BEEF-vdW on rescaled rev-vdW-DF2 geometries run on outward diffusion of O at the Si/Ti-terminated TiSi(210) surface, axes b < c < a, the most weakly bound atom of an adsorbed layer of 5.1 O atoms/nm² (5 per cell), with the others left on the surface, from its most stable site up to 2.15 Å deep to that on the surface (remark: not checked against measurements; the saddle leads to a state with a displaced host atom) finished: overall barrier (without zero-point energy) = 0.50 eV
hybrid DFT (HSE06) run on Ge dangling bond with three Ge back-bonds in the presence of added OH, near the HfO2/Ge(001) interface, 0.4 Å below the upper HfO2/Ge(001) interface (interface 1), in the Ge (remark: one site in one model; the site was built around H, so may be tight; a lower structure may be missing; the passivant also bonds to other atoms; includes a wider rearrangement of the stack; not checked against measurements) finished: passivation reaction energy (negative if exothermic) exchanging atoms with O2 molecules and H2 molecules (Fermi level at mid-gap of Ge) = -2.66 eV, passivation reaction energy (negative if exothermic) from H2O, releasing 1/2 H2 (Fermi level at mid-gap of Ge) = -0.05 eV
r2SCAN+rVV10 run on isolated Ag adatom on Zn(0001) finished: distance to the nearest Zn atom (at its lowest site) = 2.60 Å, height above the clean surface's outermost atom (at its lowest site) = 2.22 Å, Bader charge (at its lowest site) = -0.17 e, magnitude of its Hirshfeld spin moment (at its lowest site) = 0.00 μB, energy in the hcp hollow less that in the fcc hollow = 0.005 eV
PBEsol ΔSCF on r2SCAN+rVV10 geometries run on (2×1)-reconstructed Si0.5Ge0.5(100) with each dimer atom capped by a single Cl, C atom (in CH3; bonded to 3 H, and to Ge of the surface) of reacted GaMe3 (split into C2H6ClGa (with Cl from the slab, on Cl) and CH3 (on Ge)), adsorbate coverage of 0.82 per nm² (remark: its lab check passed, but had no case like this; one random arrangement of the alloy; other products may be lower) finished: core-level C 1s binding energy (from the vacuum level of the adsorbate-free surface, calibrated to one measured line) = 289.37 eV